Simulation summary

Calculations on the (010) surface of Tl5F3Br2 (No. 12) (6.4 Å film) with HSE (remark: doubtful: it includes the strain energy of another functional's geometry) yield a γ_surf of 0.09 J m-2.
With r²SCAN, we obtain for the (110) surface of TlPS3 (No. 71) (5.1 Å film) a γ_surf of 0.07 J m-2.
With EAM (force field), we obtain for the (101) surface of Ti2Fe (No. 139) (8.4 Å film) a γ_surf of 2.02 J m-2.
Calculations on the (101) surface of HfTi2Si2 (P4/mbm) (10.5 Å film) with HSE (remark: doubtful: it includes the strain energy of another functional's geometry) yield a γ_surf of 2.52 J m-2.
Calculations on the (010) surface of MgLa2Co2 (No. 12) (11.4 Å film) with PET-OMat-S (machine-learned potential) yield a γ_surf of 0.68 J m-2.
With MACE-MPA-0 (machine-learned potential), we obtain for the (010) surface of Ru3Co2Ni2 (No. 8) (3.9 Å film) a γ_surf of 2.52 J m-2.
With r2SCAN+SOC, we obtain for the (100) surface of La2PtGa (No. 11) (17.1 Å film) (remark: doubtful: it includes the strain energy of another functional's geometry) a γ_surf of 0.91 J m-2.
Calculations on the (110) surface of Ba4MgIn (No. 123) (6.0 Å film) with GGA-PBEsol yield a γ_surf of 0.42 J m-2.